With vdW-DF-C09, we obtain for a Cu_Sn center in lanthanum stannate pyrochlore (sublattice concentration 1/8) a net spin moment of the cell of 1 μB and a largest spin moment on one atom of 0.361 μB.
With HSE, we obtain for the RuTlF6(11-20) surface in R-3m, No. 166 (15.5 Å thick film) an electron affinity of 6.34 eV.
With GGA-PBEsol, we obtain for CaSc2In3 in P4/mmm, No. 123 a bulk modulus of 58 GPa.
Calculations on a Ge_In center (site 2 of 7) in In7P6As in R3m, No. 160 (sublattice concentration 1/21) with DFT-LDA (remark: doubtful: it includes the strain energy of another functional's geometry) yield a substitution energy of 0.99 eV.
With HISS, we obtain for the Ba2LuWO6(110) surface in Fm-3m, No. 225 (11.7 Å thick film) a work function of 3.38 eV.
With HSE, we obtain for the Ag2CuPS4(100) surface in I-4, No. 82 (11.1 Å thick film) an ionization energy of 6.47 eV.
Calculations on a Cu_Pd center (site 2 of 3) in Lu3Pd4 in R-3, No. 148 (sublattice concentration 1/16) with GGA-PBEsol yield a substitution energy of 1.33 eV.
With r²SCAN, we obtain for Ga6Al4As5P3Sb2 in C2, No. 5 a hole mass (harmonic mean over directions) of 0.212 m_e and an energy of mixing from Ga3Al2P4Sb and Ga3Al2As4Sb in the Imm2 structure of 3.928 meV/atom.
Calculations on a (10-10) film of CrGe (about 12 Å thick, with Ga for the outermost Ge) with HSE yield a density of states within about 0.2 eV of the Fermi level of 0.384 states/eV per atom.
With r2SCAN+D3(BJ), we obtain for Hf3Ti4N7 in R-3m, No. 166 a density of states within about 0.4 eV of the Fermi level of 0.354 states/eV per atom.
Calculations on Ag2AuSn in P4/mmm, No. 123 with r²SCAN yield a lattice constant a of 4.160 Å and a lattice constant c of 4.372 Å.
With HISS, we obtain for a Mn_Pd center (10-fold site) in a sheet of Pd5SnSe2 (sublattice concentration 1/20) a calculated gap between filled and empty levels of 0.000 eV and a largest spin moment on one atom of 4.357 μB.
Calculations on Al2PAs in C2/m with GGA-PBEsol yield a density of states within about 0.4 eV of the Fermi level of 0.222 states/eV per atom.
Calculations on the NaScS2(11-20) surface in R-3m, No. 166 (3.7 Å thick film) with r2SCAN+rVV10 yield an electron affinity of 2.89 eV.
With r²SCAN, we obtain for Mg2PtAg3O6 in C2/m, No. 12 a calculated band gap of 0.00 eV.
Calculations on the YRh3P(100) surface in I4mm, No. 107 (3.9 Å thick film) with r²SCAN yield a density of states within about 0.2 eV of the Fermi level of 0.500 states/eV per atom.
With GGA-PBEsol, we obtain for the Ba4As2O(100) surface in I4mm, No. 107 (10.1 Å thick film) an ionization energy of 2.09 eV.
With GGA-PBEsol, we obtain for a Ga_Cd center in Cs2CdS2 in Ibam, No. 72 (sublattice concentration 1/6) (remark: doubtful: the moment doesn't fit the electron count, so bands are partly filled on this k-mesh) a net spin moment of the cell of 0.889 μB and a largest spin moment on one atom of 0.189 μB.
With r²SCAN, we obtain for the Fe3Co2Ni7(001) surface in C2, No. 5 (12.1 Å thick film) a density of states within about 0.2 eV of the Fermi level of 0.691 states/eV per atom and a largest spin moment on one atom of 3.124 μB.
Calculations on a H_i[0] center in Sc2Te in I4/mmm, No. 139 (Sc-rich case, periodic cell with 30 atoms) with HSE (remark: doubtful: it includes the strain energy of another functional's geometry) yield a formation energy of -0.68 eV.
Calculations on a V_Cu[0] center in KCuHfS3 in Cmcm, No. 63 (36-atom supercell, elemental reference states) with r2SCAN+rVV10 yield a formation energy of 1.17 eV.
Calculations on YPdAuIn in F-43m, No. 216 with HSE yield a density of states within about 0.2 eV of the Fermi level of 0.437 states/eV per atom and a mean Fermi velocity of 7.821 10⁵ m/s.
Calculations on Ti4Co5Cu in P4/mmm, No. 123 with PET-OMat-S (machine-learned potential) (remark: without LO-TO splitting) yield a highest zone-center phonon of 315 cm⁻¹.
With SevenNet-0+D3(BJ) (machine-learned potential), we obtain for a neutral Al vacancy (next to 3 P and 1 Sb) in In3Al3P5Sb in Cm (36-atom cell, from the pure elements) a formation energy of 2.17 eV.
With HISS, we obtain for the half-Heusler TiNiSb(110) surface (8.3 Å thick film) (remark: doubtful: it includes the strain energy of another functional's geometry) a surface energy of 1.29 J/m².
Calculations on a neutral Pt vacancy (next to 10 Cu and 2 Ni) in Pt4Ni3Cu9 in Amm2 (32-atom cell, from the pure elements) with PET-OMat-S (machine-learned potential) yield a formation energy of 1.71 eV.
With HSE, we obtain for WMo2Ga in P42/mmc a bulk modulus of 264 GPa.
With r²SCAN, we obtain for a neutral Mn vacancy in Mn2PdAu3 in Cmmm (36-atom cell) a mean outward shift of the defect site's first shell of neighbours of -0.026 Å and a largest shift of a host atom of 0.075 Å.
Calculations on a V_Ba[0] center in Ba2TaO4 in I4/mmm, No. 139 (calculated in a cell of 35 atoms) with r²SCAN yield a density of states within about 0.4 eV of the Fermi level of 0.259 states/eV per atom.
With r²SCAN, we obtain for a (100)-oriented film of HfGeTe (about 10 Å thick, with tin in place of the outermost germanium) (remark: doubtful) a density of states within about 0.2 eV of the Fermi level of 0.256 states/eV per atom.
With PET-OMat-S (machine-learned potential), we obtain for the V4Mo5(110) surface in I4/mmm, No. 139 (19.4 Å thick film) a surface energy of 2.67 J/m².
With r2SCAN+rVV10, we obtain for a V_Lu[0] center (4-fold site) in Lu5Ga3O in Fmmm, No. 69 (calculated in a cell of 36 atoms) a density of states within about 0.4 eV of the Fermi level of 0.450 states/eV per atom.